Calculated properties

| Compound | Case | Theory | Remark | d(C–P) to the closest P atom [Å] | C–P stretching force constant for the nearest P atom [eV/Å²] | d(C–In) to the closest In atom [Å] | C–In stretching force constant for the nearest In atom [eV/Å²] | d(C–In) for the 2nd–4th nearest In atoms [Å] | k_stretch(C–In) for the 2nd–4th closest In atoms to C [eV/Å²] |
|---|---|---|---|---|---|---|---|---|---|
| ZB InP | interstitial carbon atom (Cᵢ), q = +2 | HSE06 | from a small supercell, whose images affect the defect strongly | 1.59 | 47.5 | 2.25 | 8.0 | 3.18 | -0.2 |